DFT results

* first intermediate in the aqueous cleavage of the Sn-O bond of Sn(OH)3-OSn(OH)3 (a cluster model of SnO2) by HO2⁻ (keeping its O-O bond), 3 further explicit waters, etchant at 1 mol/L, a path on which the metal first binds the new group; at this point: with the bond whole and a new group other than water on the metal: ωB97M-V/SMD//B3LYP-D4 Wiberg bond index (WBI) for the Sn-O bond to the departing group 0.40, IAO charge on the central Sn atom 1.93 e, leaving O atom charge (IAO) -0.87 e
* the intermediate in the aqueous cleavage of the Sn-O bond of Sn(OH)3-OIn(OH)2(H2O) (a cluster model of an oxide of In, Ga, Zn or Sn, such as IGZO or ITO) by HCl, 3 further explicit waters, etchant at 1 mol/L, its parts already together, a path on which the metal first binds the new group; at this point: with the bond whole and a new group other than water on the metal: ωB97M-V/SMD//B3LYP-D4 Wiberg bond index (WBI) for the Sn-O bond to the departing group 0.42, IAO charge on the central Sn atom 1.84 e, leaving O atom charge (IAO) -0.87 e, Wiberg bond index of the newly formed Sn–Cl bond 0.62
* the transition state in the aqueous cleavage of the Sn-O bond of Sn(OH)2F-OSn(OH)3 (a cluster model of SnO2) by water, 3 further explicit waters, in pure water, hydrolysis; at this point: Sn-O breaks: ωB97M-V/SMD//B3LYP-D4 Wiberg bond index (WBI) for the Sn-O bond to the departing group 0.05, IAO charge on the central Sn atom 2.02 e, leaving O atom charge (IAO) -0.90 e
* first intermediate in the aqueous cleavage of the Sn-O bond of Sn(OH)3-OZn(OH)(H2O)2 (a cluster model of an oxide of In, Ga, Zn or Sn, such as IGZO or ITO) by HF2⁻, 3 further explicit waters, etchant at 1 mol/L, a path on which the metal first binds the new group; at this point: with the bond whole and a new group other than water on the metal: ωB97M-V/SMD//B3LYP-D4 Wiberg bond index (WBI) for the Sn-O bond to the departing group 0.39, IAO charge on the central Sn atom 1.96 e, leaving O atom charge (IAO) -0.97 e, Wiberg bond index of the newly formed Sn–F bond 0.43
* second intermediate in the aqueous cleavage of the Sn-O bond of Sn(OH)3-OSi(OH)3 (a cluster model of a silicate of Sn) by H3PO4, 3 further explicit waters, etchant at 1 mol/L, a path on which the metal first binds the new group; at this point: with the bond whole and a new group other than water on the metal: ωB97M-V/SMD//B3LYP-D4 Wiberg bond index (WBI) for the Sn-O bond to the departing group 0.30, IAO charge on the central Sn atom 1.97 e, leaving O atom charge (IAO) -0.88 e
* first transition state in the aqueous cleavage of the Sn-O bond of Sn(OH)3-OSn(OH)3 (a cluster model of SnO2) by acetic acid, 3 further explicit waters, etchant at 1 mol/L, a path on which the metal first binds the new group; at this point: Sn-O forms: ωB97M-V/SMD//B3LYP-D4 Wiberg bond index (WBI) for the Sn-O bond to the departing group 0.42, IAO charge on the central Sn atom 1.98 e, leaving O atom charge (IAO) -0.85 e, WBI of the forming Sn–O bond 0.08
* third saddle point along the reaction path for Sn–O bond rupture by HF in water-solvated Sn(OH)$_{3}$-OSn(OH)$_{3}$ (cluster model for SnO$_{2}$), no further explicit waters, etchant at 1 mol/L, a path on which the metal first binds the new group; at this point: Sn-O breaks: ωB97M-V/SMD//B3LYP-D4 Wiberg bond index (WBI) for the Sn-O bond to the departing group 0.04, IAO charge on the central Sn atom 2.07 e, leaving O atom charge (IAO) -0.90 e
* the intermediate in the aqueous cleavage of the Sn-O bond of Sn(OH)3-OSn(OH)3 (a cluster model of SnO2) by HF, 3 further explicit waters, etchant at 1 mol/L, a path on which the metal first binds the new group; at this point: with the bond whole and a new group other than water on the metal: ωB97M-V/SMD//B3LYP-D4 Wiberg bond index (WBI) for the Sn-O bond to the departing group 0.38, IAO charge on the central Sn atom 2.00 e, leaving O atom charge (IAO) -0.86 e, Wiberg bond index of the newly formed Sn–F bond 0.46
* second transition state in the aqueous cleavage of the Sn-O bond of Sn(CH3)(OH)2-OSn(OH)2CH3 (a cluster model of a tin-oxo resist) by HF, 3 further explicit waters, etchant at 1 mol/L, a path on which the metal first binds the new group; at this point: 2 H transfers: ωB97M-V/SMD//B3LYP-D4 Wiberg bond index (WBI) for the Sn-O bond to the departing group 0.57, IAO charge on the central Sn atom 1.86 e, leaving O atom charge (IAO) -0.97 e
* first transition state in the aqueous cleavage of the Sn-O bond of Sn(CH3)(OH)2-OSn(OH)2CH3 (a cluster model of a tin-oxo resist) by two HF, 3 further explicit waters, etchant at 1 mol/L, its parts already together, a path on which the metal first binds the new group; at this point: Sn-F forms: ωB97M-V/SMD//B3LYP-D4 Wiberg bond index (WBI) for the Sn-O bond to the departing group 0.50, IAO charge on the central Sn atom 1.88 e, leaving O atom charge (IAO) -0.86 e, WBI of the forming Sn–F bond 0.05
* first intermediate in the aqueous cleavage of the Sn-O bond of Sn(OH)3-OGa(OH)2(H2O) (a cluster model of an oxide of In, Ga, Zn or Sn, such as IGZO or ITO) by HF with H3O⁺, 3 further explicit waters, etchant at 1 mol/L, its parts already together, a path on which the metal first binds the new group; at this point: with the bond whole and a new group other than water on the metal: ωB97M-V/SMD//B3LYP-D4 Wiberg bond index (WBI) for the Sn-O bond to the departing group 0.40, IAO charge on the central Sn atom 2.04 e, leaving O atom charge (IAO) -0.83 e, Wiberg bond index of the newly formed Sn–F bond 0.49
* the second transition state in the aqueous cleavage of the Sn-O bond of Sn(CH3)(OH)2-OSn(OH)2CH3 (a cluster model of a tin-oxo resist) by NH3, 3 further explicit waters, etchant at 1 mol/L, a path on which the metal first binds the new group; at this point: 2 H transfers: ωB97M-V/SMD//B3LYP-D4 Wiberg bond index (WBI) for the Sn-O bond to the departing group 0.41, IAO charge on the central Sn atom 1.83 e, leaving O atom charge (IAO) -0.92 e
* water-solvated Sn(CH$_{3}$)(OH)$_{2}$-OSn(OH)$_{2}$CH$_{3}$, dash indicates the target bond, before onset of attack: ωB97M-V/SMD//B3LYP-D4 Wiberg bond index (WBI) for the Sn-O bond to the departing group 0.67, IAO charge on the central Sn atom 1.85 e, leaving O atom charge (IAO) -1.05 e, highest occupied orbital eigenvalue ε$_{H}$ -10.614 eV, lowest unoccupied molecular orbital (LUMO) energy (state may be diffuse) 0.125 eV
* intermediate that forms when the F⁻ ion cleaves the Sn–O bond of an aqueous Sn(OH)$_{3}$-OSn(OH)$_{3}$ cluster representing SnO$_{2}$, 3 further explicit waters, etchant at 1 mol/L, a path on which the metal first binds the new group; at this point: with the bond whole and a new group other than water on the metal: ωB97M-V/SMD//B3LYP-D4 Wiberg bond index (WBI) for the Sn-O bond to the departing group 0.19, IAO charge on the central Sn atom 1.98 e, leaving O atom charge (IAO) -0.69 e, Wiberg bond index of the newly formed Sn–F bond 0.46
* third transition state in the aqueous cleavage of the Sn-O bond of Sn(OH)3-OIn(OH)2(H2O) (a cluster model of an oxide of In, Ga, Zn or Sn, such as IGZO or ITO) by H2O2 (keeping its O-O bond), 3 further explicit waters, etchant at 1 mol/L, a path on which the metal first binds the new group; at this point: Sn-O breaks: ωB97M-V/SMD//B3LYP-D4 Wiberg bond index (WBI) for the Sn-O bond to the departing group 0.05, IAO charge on the central Sn atom 1.94 e, leaving O atom charge (IAO) -0.91 e
* transition state in the aqueous cleavage of the Sn-O bond of Sn(OH)3-OGa(OH)2(H2O) (a cluster model of an oxide of In, Ga, Zn or Sn, such as IGZO or ITO) by water, 3 further explicit waters, in pure water, hydrolysis; at this point: Sn-O breaks: ωB97M-V/SMD//B3LYP-D4 Wiberg bond index (WBI) for the Sn-O bond to the departing group 0.06, IAO charge on the central Sn atom 1.97 e, leaving O atom charge (IAO) -0.90 e
* second transition state in the aqueous cleavage of the Sn-O bond of Sn(CH3)(OH)2-OSn(OH)2CH3 (a cluster model of a tin-oxo resist) by HO2⁻ (keeping its O-O bond), 3 further explicit waters, etchant at 1 mol/L, a path on which the metal first binds the new group; at this point: 2 H transfers: ωB97M-V/SMD//B3LYP-D4 Wiberg bond index (WBI) for the Sn-O bond to the departing group 0.62, IAO charge on the central Sn atom 1.82 e, leaving O atom charge (IAO) -0.94 e
* third activated complex of the reaction in which an aqueous HF$_{2}$⁻ ion breaks the tin–oxygen bond of the SnO$_{2}$ model compound Sn(OH)$_{3}$-OSn(OH)$_{3}$, 3 further explicit waters, etchant at 1 mol/L, a path on which the metal first binds the new group; at this point: Sn-O breaks: ωB97M-V/SMD//B3LYP-D4 Wiberg bond index (WBI) for the Sn-O bond to the departing group 0.06, IAO charge on the central Sn atom 2.02 e, leaving O atom charge (IAO) -0.91 e
* first TS on the Sn–O cleavage pathway for attack of HF together with H$_{3}$O⁺ on the SnO$_{2}$ model cluster Sn(OH)$_{2}$F-OSn(OH)$_{3}$ in water, 3 further explicit waters, etchant at 1 mol/L, its parts already together, a path on which the metal first binds the new group; at this point: Sn-F forms and 2 H transfers: ωB97M-V/SMD//B3LYP-D4 (remark: the vibrations don't confirm a saddle) Wiberg bond index (WBI) for the Sn-O bond to the departing group 0.38, IAO charge on the central Sn atom 2.03 e, leaving O atom charge (IAO) -0.84 e, WBI of the forming Sn–F bond 0.03